Calculated properties

| compound | system | functional | remark | polarization reversal barrier [meV per formula unit] |
|---|---|---|---|---|
| wurtzite-type AlN with gallium substituted on 16.7% and yttrium on 16.7% of the cation sites | zero external stress, single Al32Ga8Y8N48 SQS cell, lowest-lying free (unconstrained) switching path found, 48-f.u. cell | DFT (PBEsol) | not checked against measurements | 69.7 |